{"compound": "Fe2(C2H10N2)(SO4)2F2·2H2O", "space_group": "P-1", "method": "r²SCAN+rVV10", "elongation of the Wulff shape": 1.28, "flatness of the crystal's equilibrium form": 1.16, "fraction of the Wulff shape covered by the predominant {hkl} family [%]": 30, "average surface energy γ_avg of the Wulff particle [J/m2]": 0.46, "formation energy of a 5 nm nanoparticle [eV/atom]": -1.033, "Wadell sphericity of the Wulff polyhedron": 0.87}
{"compound": "intermetallic Ba3Ir2Zn7", "space_group": "I4/mmm", "method": "r²SCAN+rVV10", "elongation of the Wulff shape": 1, "flatness of the crystal's equilibrium form": 1.746, "fraction of the Wulff shape covered by the predominant {hkl} family [%]": 45, "average surface energy γ_avg of the Wulff particle [J/m2]": 0.73, "formation energy of a 5 nm nanoparticle [eV/atom]": -0.107, "Wadell sphericity of the Wulff polyhedron": 0.86}
{"compound": "intermetallic Ni5Ir4", "space_group": "I4/mmm", "method": "r2SCAN", "elongation of the Wulff shape": 1, "flatness of the crystal's equilibrium form": 1.03, "fraction of the Wulff shape covered by the predominant {hkl} family [%]": 67, "average surface energy γ_avg of the Wulff particle [J/m2]": 2.32, "formation energy of a 5 nm nanoparticle [eV/atom]": 0.247, "Wadell sphericity of the Wulff polyhedron": 0.92}
{"compound": "Sr2NdMn2O7 (strontium neodymium manganese oxide)", "space_group": "I4/mmm", "method": "r2SCAN", "elongation of the Wulff shape": 1, "flatness of the crystal's equilibrium form": 1.45, "fraction of the Wulff shape covered by the predominant {hkl} family [%]": 43, "average surface energy γ_avg of the Wulff particle [J/m2]": 0.97, "formation energy of a 5 nm nanoparticle [eV/atom]": -2.764, "Wadell sphericity of the Wulff polyhedron": 0.85}
{"compound": "Ba2DyCu2CoO7", "space_group": "Pmmm", "method": "r2SCAN", "elongation of the Wulff shape": 1.1, "flatness of the crystal's equilibrium form": 1.08, "fraction of the Wulff shape covered by the predominant {hkl} family [%]": 22, "average surface energy γ_avg of the Wulff particle [J/m2]": 0.95, "formation energy of a 5 nm nanoparticle [eV/atom]": -2.058, "Wadell sphericity of the Wulff polyhedron": 0.95}
{"compound": "ScTaGe", "space_group": "P4/nmm", "method": "r²SCAN+rVV10", "elongation of the Wulff shape": 1, "flatness of the crystal's equilibrium form": 1.489, "fraction of the Wulff shape covered by the predominant {hkl} family [%]": 33, "average surface energy γ_avg of the Wulff particle [J/m2]": 1.86, "formation energy of a 5 nm nanoparticle [eV/atom]": -0.394, "Wadell sphericity of the Wulff polyhedron": 0.91}
{"compound": "KCuTe (potassium copper telluride)", "space_group": "P63/mmc", "method": "r²SCAN+rVV10", "elongation of the Wulff shape": 1.01, "flatness of the crystal's equilibrium form": 1, "average surface energy γ_avg of the Wulff particle [J/m2]": 0.47, "formation energy of a 5 nm nanoparticle [eV/atom]": -0.582, "Wadell sphericity of the Wulff polyhedron": 0.94}
{"compound": "Cu2HgSnSe3S", "space_group": "Cm", "method": "r²SCAN+rVV10", "elongation of the Wulff shape": 1, "flatness of the crystal's equilibrium form": 1.174, "average surface energy γ_avg of the Wulff particle [J/m2]": 0.51, "formation energy of a 5 nm nanoparticle [eV/atom]": -0.240, "Wadell sphericity of the Wulff polyhedron": 0.94}
{"compound": "indium nitride", "space_group": "F-43m", "method": "r2SCAN", "elongation of the Wulff shape": 1, "flatness of the crystal's equilibrium form": 1, "fraction of the Wulff shape covered by the predominant {hkl} family [%]": 100, "average surface energy γ_avg of the Wulff particle [J/m2]": 1.535, "formation energy of a 5 nm nanoparticle [eV/atom]": 0.112, "Wadell sphericity of the Wulff polyhedron": 0.90}
{"compound": "YBe3As3 (yttrium beryllium arsenide)", "space_group": "R-3", "method": "r²SCAN+rVV10", "elongation of the Wulff shape": 1.05, "flatness of the crystal's equilibrium form": 1, "fraction of the Wulff shape covered by the predominant {hkl} family [%]": 58, "average surface energy γ_avg of the Wulff particle [J/m2]": 0.742, "formation energy of a 5 nm nanoparticle [eV/atom]": -0.549, "Wadell sphericity of the Wulff polyhedron": 0.89}
{"compound": "Al2MoO6 (aluminum molybdenum oxide)", "space_group": "P42/mnm", "method": "r2SCAN", "elongation of the Wulff shape": 1.71, "flatness of the crystal's equilibrium form": 1, "fraction of the Wulff shape covered by the predominant {hkl} family [%]": 44, "average surface energy γ_avg of the Wulff particle [J/m2]": 1.006, "formation energy of a 5 nm nanoparticle [eV/atom]": -2.634, "Wadell sphericity of the Wulff polyhedron": 0.89}
{"compound": "B8 barium oxide", "method": "r2SCAN", "elongation of the Wulff shape": 1.009, "flatness of the crystal's equilibrium form": 1, "fraction of the Wulff shape covered by the predominant {hkl} family [%]": 42, "average surface energy γ_avg of the Wulff particle [J/m2]": 0.68, "formation energy of a 5 nm nanoparticle [eV/atom]": -2.636, "Wadell sphericity of the Wulff polyhedron": 0.96}
{"compound": "Zr2GaC MAX phase", "method": "r2SCAN", "elongation of the Wulff shape": 1.19, "flatness of the crystal's equilibrium form": 1, "fraction of the Wulff shape covered by the predominant {hkl} family [%]": 41, "average surface energy γ_avg of the Wulff particle [J/m2]": 1.89, "formation energy of a 5 nm nanoparticle [eV/atom]": -0.576, "Wadell sphericity of the Wulff polyhedron": 0.94}
{"compound": "Al7C3N3", "space_group": "P63mc", "method": "r2SCAN", "elongation of the Wulff shape": 1, "flatness of the crystal's equilibrium form": 1.222, "fraction of the Wulff shape covered by the predominant {hkl} family [%]": 60, "average surface energy γ_avg of the Wulff particle [J/m2]": 1.40, "formation energy of a 5 nm nanoparticle [eV/atom]": -0.623}
{"compound": "rhombohedral cuprous ferrite", "method": "r²SCAN+U+rVV10", "elongation of the Wulff shape": 1.7, "flatness of the crystal's equilibrium form": 1, "fraction of the Wulff shape covered by the predominant {hkl} family [%]": 82, "average surface energy γ_avg of the Wulff particle [J/m2]": 1.08, "formation energy of a 5 nm nanoparticle [eV/atom]": -1.164, "Wadell sphericity of the Wulff polyhedron": 0.84}
{"compound": "Cu2GeSe2S", "space_group": "Imm2", "method": "r²SCAN+rVV10", "elongation of the Wulff shape": 1.1, "flatness of the crystal's equilibrium form": 1.08, "fraction of the Wulff shape covered by the predominant {hkl} family [%]": 48, "average surface energy γ_avg of the Wulff particle [J/m2]": 0.48, "formation energy of a 5 nm nanoparticle [eV/atom]": -0.226, "Wadell sphericity of the Wulff polyhedron": 0.88}
{"compound": "indium monotelluride", "space_group": "P63/mmc", "method": "r²SCAN+rVV10", "elongation of the Wulff shape": 1, "flatness of the crystal's equilibrium form": 4.1, "fraction of the Wulff shape covered by the predominant {hkl} family [%]": 62, "average surface energy γ_avg of the Wulff particle [J/m2]": 0.26, "formation energy of a 5 nm nanoparticle [eV/atom]": -0.337, "Wadell sphericity of the Wulff polyhedron": 0.69}
{"compound": "TlNiS (thallium nickel sulfide)", "space_group": "P21/c", "method": "r²SCAN+rVV10", "elongation of the Wulff shape": 1.1, "flatness of the crystal's equilibrium form": 1.95, "fraction of the Wulff shape covered by the predominant {hkl} family [%]": 40, "average surface energy γ_avg of the Wulff particle [J/m2]": 0.488, "formation energy of a 5 nm nanoparticle [eV/atom]": -0.261, "Wadell sphericity of the Wulff polyhedron": 0.85}
{"compound": "ScAl2Ge (scandium aluminum germanide)", "space_group": "I4/mmm", "method": "r²SCAN+rVV10", "elongation of the Wulff shape": 1.13, "flatness of the crystal's equilibrium form": 1, "fraction of the Wulff shape covered by the predominant {hkl} family [%]": 27, "average surface energy γ_avg of the Wulff particle [J/m2]": 1.361, "formation energy of a 5 nm nanoparticle [eV/atom]": -0.271, "Wadell sphericity of the Wulff polyhedron": 0.96}
{"compound": "intermetallic CeRuSn", "space_group": "C2/m", "method": "r²SCAN+rVV10", "elongation of the Wulff shape": 1.02, "flatness of the crystal's equilibrium form": 1.309, "fraction of the Wulff shape covered by the predominant {hkl} family [%]": 30, "average surface energy γ_avg of the Wulff particle [J/m2]": 1.21, "formation energy of a 5 nm nanoparticle [eV/atom]": -0.471, "Wadell sphericity of the Wulff polyhedron": 0.92}
{"compound": "intermetallic Zr3Tc", "space_group": "Immm", "method": "r2SCAN", "elongation of the Wulff shape": 1.03, "flatness of the crystal's equilibrium form": 1.09, "fraction of the Wulff shape covered by the predominant {hkl} family [%]": 21, "average surface energy γ_avg of the Wulff particle [J/m2]": 1.882, "formation energy of a 5 nm nanoparticle [eV/atom]": 0.064, "Wadell sphericity of the Wulff polyhedron": 0.97}
{"compound": "intermetallic EuGaSn", "space_group": "P63/mmc", "method": "r2SCAN", "elongation of the Wulff shape": 1, "flatness of the crystal's equilibrium form": 1.11, "average surface energy γ_avg of the Wulff particle [J/m2]": 0.698, "formation energy of a 5 nm nanoparticle [eV/atom]": -0.520, "Wadell sphericity of the Wulff polyhedron": 0.91}
{"compound": "MnCo3Ge2", "space_group": "P-3m1", "method": "r2SCAN", "elongation of the Wulff shape": 1, "flatness of the crystal's equilibrium form": 1.26, "average surface energy γ_avg of the Wulff particle [J/m2]": 1.53, "formation energy of a 5 nm nanoparticle [eV/atom]": -0.017, "Wadell sphericity of the Wulff polyhedron": 0.91}
{"compound": "AgPS", "space_group": "Pnma", "method": "r2SCAN", "elongation of the Wulff shape": 1.2, "flatness of the crystal's equilibrium form": 1.197, "fraction of the Wulff shape covered by the predominant {hkl} family [%]": 37, "average surface energy γ_avg of the Wulff particle [J/m2]": 0.35, "formation energy of a 5 nm nanoparticle [eV/atom]": -0.099, "Wadell sphericity of the Wulff polyhedron": 0.88}
{"compound": "Ra3WN4 (radium tungsten nitride)", "space_group": "Pbca", "method": "r2SCAN", "elongation of the Wulff shape": 1.1, "flatness of the crystal's equilibrium form": 1.149, "average surface energy γ_avg of the Wulff particle [J/m2]": 0.57, "formation energy of a 5 nm nanoparticle [eV/atom]": -0.865}
{"compound": "MgTiN2 (magnesium titanium nitride)", "space_group": "R-3m", "method": "r2SCAN", "elongation of the Wulff shape": 1.01, "flatness of the crystal's equilibrium form": 1, "fraction of the Wulff shape covered by the predominant {hkl} family [%]": 100, "average surface energy γ_avg of the Wulff particle [J/m2]": 1.21, "formation energy of a 5 nm nanoparticle [eV/atom]": -1.455, "Wadell sphericity of the Wulff polyhedron": 0.81}
{"compound": "InMoO4 (indium molybdenum oxide)", "space_group": "Cmmm", "method": "r²SCAN+rVV10", "elongation of the Wulff shape": 1.28, "flatness of the crystal's equilibrium form": 1.31, "fraction of the Wulff shape covered by the predominant {hkl} family [%]": 42, "average surface energy γ_avg of the Wulff particle [J/m2]": 1.032, "formation energy of a 5 nm nanoparticle [eV/atom]": -1.907, "Wadell sphericity of the Wulff polyhedron": 0.91}
{"compound": "intermetallic LaMg2Bi2", "space_group": "P-3m1", "method": "r²SCAN+rVV10", "elongation of the Wulff shape": 1, "flatness of the crystal's equilibrium form": 1.009, "fraction of the Wulff shape covered by the predominant {hkl} family [%]": 38, "average surface energy γ_avg of the Wulff particle [J/m2]": 0.57, "formation energy of a 5 nm nanoparticle [eV/atom]": -0.504, "Wadell sphericity of the Wulff polyhedron": 0.95}
{"compound": "Ti2SnO6", "space_group": "P-31m", "method": "r2SCAN", "elongation of the Wulff shape": 1, "flatness of the crystal's equilibrium form": 1.22, "fraction of the Wulff shape covered by the predominant {hkl} family [%]": 72, "average surface energy γ_avg of the Wulff particle [J/m2]": 0.99, "formation energy of a 5 nm nanoparticle [eV/atom]": -2.709, "Wadell sphericity of the Wulff polyhedron": 0.925}
{"compound": "hexagonal perovskite Ba5Nb4O15", "method": "r²SCAN+rVV10", "elongation of the Wulff shape": 1, "flatness of the crystal's equilibrium form": 1.253, "average surface energy γ_avg of the Wulff particle [J/m2]": 1.08, "formation energy of a 5 nm nanoparticle [eV/atom]": -3.158, "Wadell sphericity of the Wulff polyhedron": 0.94}
{"compound": "Hf3CuO (hafnium copper oxide)", "space_group": "Cmcm", "method": "r2SCAN", "elongation of the Wulff shape": 1, "flatness of the crystal's equilibrium form": 1.165, "fraction of the Wulff shape covered by the predominant {hkl} family [%]": 23, "average surface energy γ_avg of the Wulff particle [J/m2]": 1.85, "formation energy of a 5 nm nanoparticle [eV/atom]": -0.975, "Wadell sphericity of the Wulff polyhedron": 0.94}
{"compound": "Sc4GeTe3", "space_group": "Cmmm", "method": "r²SCAN+rVV10", "elongation of the Wulff shape": 1.05, "flatness of the crystal's equilibrium form": 1.01, "fraction of the Wulff shape covered by the predominant {hkl} family [%]": 67, "average surface energy γ_avg of the Wulff particle [J/m2]": 0.665, "formation energy of a 5 nm nanoparticle [eV/atom]": -1.141, "Wadell sphericity of the Wulff polyhedron": 0.81}